CaPdCuGa (R3m), neutral Pd vacancy, 32-atom cell, from the pure elements | r2SCAN | formation energy: 1.5 eV
cubic K2HfTaO6 (Fm-3m, #225), neutral hafnium vacancy, 40-atom supercell, elemental reference states | OFR2 (remark: doubtful: it includes the strain energy of another functional's geometry) | formation energy: 18.2 eV
In4AlP4Sb (Cm), neutral Al interstitial, 30-atom cell, from the pure elements | PBEsol+D3(BJ) (remark: doubtful: it includes the strain energy of another functional's geometry) | formation energy: 1.8 eV
cubic MgTaRu2 (Fm-3m, #225), neutral magnesium antisite on the tantalum site, 32-atom supercell, elemental reference states | r2SCAN | formation energy: 2.2 eV
tetragonal Sr4Zn (I4/mmm, #139), neutral strontium vacancy (13-fold site), 25-atom host supercell, Zn-rich regime | PBEsol | formation energy: 1.2 eV
tetragonal Sc3Pd12Sn (P4/mmm, #123), neutral palladium vacancy (site 2 of 5), 32-atom supercell, elemental reference states | rMS-RPBEl (remark: doubtful: it includes the strain energy of another functional's geometry) | formation energy: 1.2 eV
trigonal LaPdSn (P31m, #157), neutral palladium antisite on the tin site, 27-atom supercell, elemental reference states | r²SCAN+SOC (remark: doubtful: it includes the strain energy of another functional's geometry) | formation energy: 0.8 eV
tetragonal Nb8Rh (I4/mmm, #139), neutral interstitial carbon atom, 27-atom host supercell, Rh-rich regime | SevenNet-l3i5 (machine-learned potential) | formation energy: -0.2 eV
trigonal Ba2SrAg6 (P-31m, #162), neutral interstitial hydrogen atom, 27-atom supercell, elemental reference states | SevenNet-0 (machine-learned potential) | formation energy: -0.1 eV
BaZn2Bi2 (I4/mmm), neutral Bi vacancy, 25-atom cell, from the pure elements | SevenNet-0 (machine-learned potential) | formation energy: 0.6 eV
monoclinic Y2Pt6P (C2/m, #12), neutral interstitial platinum, 36-atom supercell, elemental reference states | SG4 (remark: doubtful: it includes the strain energy of another functional's geometry) | formation energy: 2.1 eV
triclinic MgPd4As2 (P1, #1), neutral arsenic antisite on the magnesium site (12-fold site), 28-atom supercell, elemental reference states | HSE06 (remark: doubtful: it includes the strain energy of another functional's geometry) | formation energy: 1.4 eV
orthorhombic SnGe7Se7Te (Pmm2, #25), neutral selenium vacancy (site 3 of 5), 32-atom supercell, elemental reference states | r2SCAN (remark: doubtful) | formation energy: 2.2 eV
monoclinic PbSn5Se6 (C2/m, #12), neutral interstitial argon atom, 36-atom supercell, elemental reference states | r²SCAN-L (remark: doubtful: it includes the strain energy of another functional's geometry) | formation energy: 2.6 eV
Na2CuAs (Cmcm), neutral Na vacancy, 32-atom cell, from the pure elements | PET-OMat-S (machine-learned potential) | formation energy: 1.1 eV
PbPo (Fm-3m), neutral Po-on-Pb antisite, 32-atom cell, Po-rich | BEEF-vdW (remark: doubtful: it includes the strain energy of another functional's geometry) | formation energy: 0.4 eV